Simulation summary

compound & symmetry & case & functional & remark & result \\
\hline
triclinic HgLi$_{2}$S$_{2}$SnTe$_{2}$ & P1 & - & PBEsol & - & hole effective mass (harmonic mean over directions) 0.699 m₀; energy per atom referenced to the Fmm2 atomic arrangement 43.69 meV/atom \\
tetragonal AlNaSe$_{2}$ & I$\bar{4}$2d & in the AgAlSe$_{2}$ lattice & mBEEF & - & hole effective mass (harmonic mean over directions) 1.868 m₀ \\
hexagonal As$_{2}$O$_{5}$ & P6$_{3}$/mmc & - & PBEsol+D3(BJ) & - & hole effective mass (harmonic mean over directions) 1.796 m₀ \\
Si3C4 & C2/m & +3% shear strain between [100] and [010] & r2SCAN & - & hole effective mass (harmonic mean over directions) 0.429 m₀; E$_{strain}$ 5.738 meV/atom; shear stress σ$_{s}$ 6.137 GPa \\
monoclinic AsBrCl$_{2}$Hg$_{3}$ & Pm & - & PBEsol & doubtful: the gap is so narrow that the bands may be inverted & hole effective mass (harmonic mean over directions) 0.078 m₀ \\
monoclinic AlCaCl$_{5}$ & C2/c & - & PBEsol & doubtful & hole effective mass (harmonic mean over directions) 1.974 m₀ \\
trigonal Al$_{4}$Ga$_{4}$Se$_{7}$Te & P3m1 & +0.75% biaxial strain parallel to (0001) & rev-vdW-DF2 & - & hole effective mass (harmonic mean over directions) 0.285 m₀; E$_{strain}$ 0.868 meV/atom; mean in-plane stress σ$_{∥}$ (positive = tensile) 0.769 GPa \\
rhombohedral MgSe$_{4}$TeZn$_{4}$ & R3m & - & PBEsol & doubtful: the gap is so narrow that the bands may be inverted & hole effective mass (harmonic mean over directions) 0.343 m₀ \\
tetragonal AgAlSiTe$_{4}$ & I$\bar{4}$ & - & SCAN+rVV10 & - & hole effective mass (harmonic mean over directions) 0.290 m₀ \\
triclinic C$_{14}$H$_{22}$CuN$_{4}$ & P$\bar{1}$ & pressurized to 1 GPa & M06-SX & - & hole effective mass (harmonic mean over directions) 6.442 m₀; max. atomic spin moment m$_{s}$ 0.686 μB \\
NaScAg2Cl6 & No. 146 & 1.5 GPa & r2SCAN & doubtful: two programs disagree under PBEsol & hole effective mass (harmonic mean over directions) 3.157 m₀ \\
triclinic Br$_{2}$I$_{2}$OW & P1 & - & rev-vdW-DF2 & doubtful & hole effective mass (harmonic mean over directions) 0.494 m₀ \\
Hg3AsCl3 & Pm & - & r2SCAN & - & hole effective mass (harmonic mean over directions) 0.155 m₀ \\
tetragonal BaO$_{6}$SrTi$_{2}$ & P4/mmm & in the BaSrZr$_{2}$O$_{6}$ lattice & r2SCAN & doubtful & hole effective mass (harmonic mean over directions) 1.327 m₀ \\
NaK5P2 & P3m1 & - & HSE06 & doubtful & hole effective mass (harmonic mean over directions) 1.604 m₀ \\
monoclinic C$_{3}$H$_{8}$ClNO$_{4}$ & P2$_{1}$/c & pressurized to 3 GPa & SCAN+rVV10 & doubtful & hole effective mass (harmonic mean over directions) 3.397 m₀ \\